DFT-r2SCAN gives a dilute As solute in HfTa2N (space group P4/nmm) a ΔH_sol(As on Ta site) of -0.33 eV, a heat of solution of arsenic on the tantalum sublattice at the solubility limit of 1.39 eV and a misfit volume of substitutional arsenic on the tantalum sublattice of -4.3 Å3.